DFT results

According to PBEsol, Cu4CdCaSn2S8 [P-42m] (remark: doubtful: the gap is so narrow that the bands may be inverted) has a conduction-band effective mass of 0.07 mₑ.

According to LDA, Cs2PbZnBr6 [Pmm2] has a conduction-band effective mass of 0.26 mₑ.

At the PBEsol+D3 level, cubic SnO2 [Pa-3] (P = 2 GPa) shows a conduction-band effective mass of 0.10 mₑ. Measurements on SnO2 (P42/mnm) at ambient pressure find an electron mass of 0.3 m_e (density-of-states).

According to r2SCAN, ScSnGeSbSe5 [P3m1] (+1% biaxial strain in the (0001) plane) (remark: doubtful) has a conduction-band effective mass of 0.37 mₑ.

According to rev-vdW-DF2, Sn2AsF [Pmn2_1] (P = 0.5 GPa) (remark: doubtful: the gap is so narrow that the bands may be inverted) has a conduction-band effective mass of 0.18 mₑ.

According to revTPSS, W4SeTe7 [P3m1] (-1% uniaxial strain along [1-100]) (remark: doubtful) has a conduction-band effective mass of 0.46 mₑ.

At the PBE+D3 level, Ga4P3As [Amm2] shows a conduction-band effective mass of 0.12 mₑ.

At the LAK level, GeSb2S4 [R3m] (uniaxial ε_[0001] = +1%, ε_⊥ = 0) shows a conduction-band effective mass of 0.28 mₑ.

According to PBEsol, MgCaO2 [P3m1] has a conduction-band effective mass of 0.47 mₑ.

According to LDA, Mg2GeSiO6 [R3] has a conduction-band effective mass of 0.41 mₑ.

According to AM05, ScPb2NbO6 [Pmm2] (ε_biax = -4.5% in the (010) plane) (remark: doubtful) has a conduction-band effective mass of 0.89 mₑ.

At the PBE+D3(BJ) level, FeOCl-type TiNBr (biaxially strained by +1.5% in the (001) plane, cell otherwise fixed) (remark: doubtful) shows a conduction-band effective mass of 0.27 mₑ.

At the PBEsol+U level, Cd3MgS3Se [R3m] shows a conduction-band effective mass of 0.14 mₑ.

At the PBEsol level, LiAuO [Cmme] shows a conduction-band effective mass of 0.48 mₑ.

According to r2SCAN, a sheet of Al4Se3S (remark: doubtful) has a conduction-band effective mass of 0.55 mₑ.

At the PBEsol level, Si5GeP8 [Cc] shows a conduction-band effective mass of 0.41 mₑ.

At the LDA (VWN) level, K2Be2AsSb [P-6m2] shows a conduction-band effective mass of 0.45 mₑ.

According to PBE+D3, GeSi4C7 [P-6] (strained +2.25% in shear between [11-20] and [1-100]) (remark: doubtful: the gap is so narrow that the bands may be inverted) has a conduction-band effective mass of 0.07 mₑ.

According to PBEsol, Li2TaNbO6 [P4/mmm] (remark: doubtful) has a conduction-band effective mass of 0.40 mₑ.

At the r2SCAN level, NaBiHf2O6 [R3] (on the lattice of NaBiTi2O6) shows a conduction-band effective mass of 0.54 mₑ.

According to GLLB-SC, InGaN2 [P3m1] (+1% uniaxial deformation along [0001]) has a conduction-band effective mass of 0.09 mₑ.

According to revPBE+D3(BJ), GaAlN2 [P3m1] (biaxially strained by +3% in the (0001) plane, cell otherwise fixed) has a conduction-band effective mass of 0.22 mₑ.

At the PBE level, CsNaCl2 [R-3m] shows a conduction-band effective mass of 0.41 mₑ.

According to PBEsol, beta-Si3N4 (strained +3% in shear between [11-20] and [1-100]) has a conduction-band effective mass of 0.50 mₑ. In the lab, Si3N4 (amorphous) shows an electron mass of 0.5 m_e (film, approximate value).